Formula	Space group	Theory	450 nm reflectance [%]	550 nm reflectance [%]	633 nm reflectance [%]	650 nm reflectance [%]
hexagonal H10 Ni1 Sn2 Zr6	P-62c	DFT (r2SCAN)	48	49	51	51
tetragonal Ir1 Pt3 Sn4 Sr2	P-4m2	DFT (r2SCAN)	44	61	64	64
hexagonal C2 Ga1 Si1 Ta4	P-6m2	DFT (r2SCAN)	45	51	55	56
tetragonal Ba10 O3 Sb4	I4/mmm	r²SCAN+rVV10	32	29	24	23
trigonal Mn4 Ti5	P-3m1	DFT (r2SCAN)	47	45	47	47
cubic Bi1 Ir1 Sc1	F-43m	DFT (r2SCAN)	41	43	36	33
tetragonal C1 N1 O1 Zr6	P42nm	DFT (r2SCAN)	41	43	44	45
φ-AgIn2	-	DFT (r2SCAN)	80	84	84	83
tetragonal Au1 Pt2 Zr1	I4/mmm	DFT (r2SCAN)	56	50	52	52
LaPdSi3	I4mm	DFT (r2SCAN)	54	55	55	55
La2Pt3Au4	Fmmm	DFT (r2SCAN)	51	56	60	60
Mg3RuZn8	P3m1	DFT (r2SCAN)	67	62	64	64
tetragonal Ge2 Th3	P4/mbm	DFT (r2SCAN)	53	60	61	61
tetragonal Al1 In5 La1	P4/mmm	DFT (r2SCAN)	62	67	72	73
ScPtAg2	I4/mmm	DFT (r2SCAN)	51	49	50	50
Sr4Ni	Pm-3m	DFT (r2SCAN)	55	66	64	64